First-principles data

bare Ru(0001), reaction Ru(tmm)(CO)3 → Ru(tmm)(CO)2* + CO* (Ru(tmm)(CO)3 = tricarbonyl(trimethylenemethane)ruthenium) at a full inhibitor layer of benzenethiol (bound by PhSH → C6H5S* + ½ H2; 1.9 per nm²), less one molecule per cell,, 1.57 nm² cell, gas at 10 Pa by transition-state theory on r2SCAN+rVV10 (remark: not checked against measurements; an unconfirmed saddle; the inhibitors move aside, over an unknown barrier; with estimated vibrations) → Arrhenius activation energy of the reaction from the adsorbed state (250 °C) 0.10 eV, log10 of the prefactor of the reaction from the adsorbed state in s⁻¹ (250 °C) 13.1, log10 of the rate constant of the reaction from the adsorbed state in s⁻¹ (250 °C) 12.1, log10 of the reverse rate constant in s⁻¹ (250 °C) 11.0, log10 of the forward rate per site in s⁻¹, ignoring the reverse reaction (250 °C) 4.2
bare Cu(111), reaction Ru(tmm)(CO)3 → Ru(tmm)(CO)2* + CO* (Ru(tmm)(CO)3 = tricarbonyl(trimethylenemethane)ruthenium) at a full inhibitor layer of 1-octanethiol (bound by OctSH → C8H17S* + ½ H2; 6.1 per nm²), 1.48 nm² cell, gas at 10 Pa by transition-state theory on rev-vdW-DF2//r2SCAN+rVV10 (remark: not checked against measurements; a surface atom is drawn up, over an unknown barrier; an inhibitor lifts off the surface, over an unknown barrier; from a constrained structure, not a true saddle; includes a rearrangement of the surface; the final products' energy is unknown; the inhibitors move aside, over an unknown barrier; with estimated vibrations) → log10 of the net rate per site in s⁻¹, ignoring competing reactions (150 °C) -60.9, log10 of the net rate per site in s⁻¹, ignoring competing reactions (250 °C) -49.5, log10 of the net rate per site in s⁻¹, ignoring competing reactions (350 °C) -41.7
amorphous HfO2 surface with an OH density of 6.7 nm⁻², reaction [C2H4S2]H* + Hf(NMe2)4 → [C2H4S2]Hf(NMe2)3* + HNMe2 (Hf(NMe2)4 = tetrakis(dimethylamido)hafnium) at a full inhibitor layer of 1,2-ethanedithiol (bound by ethanedithiol + OH* → C2H5S2* + H2O; 3.3 per nm²), less one molecule per cell,, cell footprint 1.19 nm² by r2SCAN+rVV10 (remark: one patch of a glass that a learned potential made) → reacting H-N distance at the transition state 1.54 Å, reacting Hf-S distance at the transition state 2.95 Å, reacting S-H distance at the transition state 1.51 Å, reacting Hf-N distance at the transition state 2.13 Å
wurtzite CoO(0001) with 5.7 bridging OH per nm² (a model of cobalt's native oxide), reaction O-H* + Ru(EtCp)2 → O-Ru(EtCp)* + EtCpH (Ru(EtCp)2 = bis(ethylcyclopentadienyl)ruthenium) at a full inhibitor layer of 3-hexyne (bound by hexyne + H* → C6H11*; 2.8 per nm²), less one molecule per cell,, 1.40 nm² cell, gas at 10 Pa by transition-state theory on optB88-vdW//r2SCAN+rVV10 (remark: not checked against measurements; this method nearly closes the oxide's gap; with estimated vibrations) → log10 of the net rate per site in s⁻¹, ignoring competing reactions (150 °C) -17.9, log10 of the net rate per site in s⁻¹, ignoring competing reactions (250 °C) -14.7, log10 of the net rate per site in s⁻¹, ignoring competing reactions (350 °C) -12.5
amorphous Al2O3 surface with an OH density of 7.2 nm⁻², reaction O-[C10H23Si]* + MoO2Cl2 → O-MoOCl2(O[C10H23Si])* at a full inhibitor layer of (dimethylamino)dimethyl(octyl)silane (bound by SiMe2(nOct)(NMe2) + H* → SiC10H23* + C2H7N; 2.7 per nm²), less one molecule per cell,, 1.11 nm² surface unit cell, gas-phase pressure of 10 Pa by transition-state theory on rev-vdW-DF2//r2SCAN+rVV10 (remark: not checked against measurements; one patch of a glass that a learned potential made; the slab has a lower form; with estimated vibrations) → log10 of the rate constant of the reaction from the adsorbed state in s⁻¹ (400 °C) 3.2
bare W(110) surface, reaction MoCl5 → MoCl5* (between the inhibitors) at a full inhibitor layer of FC6H4NH2 (bound by FC6H4NH2 → C6H5NF* + ½ H2; 2.7 per nm²), cell footprint 1.48 nm² by rev-vdW-DF2//r2SCAN+rVV10 (remark: not checked against measurements; the inhibitors move aside, over an unknown barrier; the top may be a constrained point on the way into the layer) → transition-state energy (relative to the separated reactants) 0.37 eV
clean TiN (100) facet, tricarbonyl(trimethylenemethane)ruthenium adsorbed on a full inhibitor layer of 2,2,6,6-tetramethyl-3,5-heptanedione (enol) (bound by Hthd → C11H19O2* + ½ H2; 1.7 per nm²), less one molecule per cell,, cell footprint 1.78 nm² by transition-state theory on rev-vdW-DF2//r2SCAN+rVV10 (remark: not checked against measurements; its electronic state is in doubt; with estimated vibrations) → Arrhenius activation energy of molecular desorption (250 °C) 0.99 eV, log10 of the rate constant of molecular desorption in s⁻¹ (150 °C) 7.9, log10 of the rate constant of molecular desorption in s⁻¹ (250 °C) 10.2, log10 of the rate constant of molecular desorption in s⁻¹ (350 °C) 11.7
amorphous SiO2 surface with an OH density of 4.1 nm⁻², (cyclopentadienyl)tris(dimethylamido)zirconium adsorbed on a full inhibitor layer of (dimethylamino)trimethylsilane (bound by SiMe3(NMe2) + H* → SiC3H9* + C2H7N; 2.8 per nm²), less one molecule per cell,, cell footprint 1.45 nm² by HSE06-D3(BJ)//r2SCAN+rVV10 (remark: not checked against measurements; one patch of a glass that a learned potential made; the slab has a lower form) → molecular adsorption energy (negative if bound) -0.85 eV
bare Mo(110) surface, MoF6 adsorbed on a full inhibitor layer of ethanol (bound by EtOH → C2H5O* + ½ H2; 5.9 per nm²), less one molecule per cell,, 1.54 nm² surface unit cell, gas-phase pressure of 10 Pa by transition-state theory on r2SCAN+rVV10 (remark: not checked against measurements; the inhibitors move aside, over an unknown barrier; the reference layer relaxed to a lower form; with estimated vibrations) → log10 of the equilibrium fractional coverage by the intact molecule, ignoring reactions (400 °C) 0.0